Crystal & Case & Functional & Remark & ¹⁷O quadrupolar coupling constant C_Q [MHz] & Quadrupolar asymmetry parameter η_Q \\
\hline
non-crystalline InGaZnO4 & O atom (of a hydroxyl; neighbours Zn at 2.00 Å (which has 4 O), Zn at 2.15 Å (4 O), In at 2.18 Å (6 O); H at 0.979 Å; 0.98 Å from the defect) at interstitial H (charge +1; as a hydroxyl; nearest metals Zn at 2.5 Å, Zn at 2.5 Å, In at 2.6 Å, Zn at 2.7 Å and Ga at 3.1 Å) & r²SCAN & such values missed their lab check; a learned potential made the glass; includes a lasting rearrangement of the glass; the sign means little, as η is near 1 & -5.49 & 0.85 \\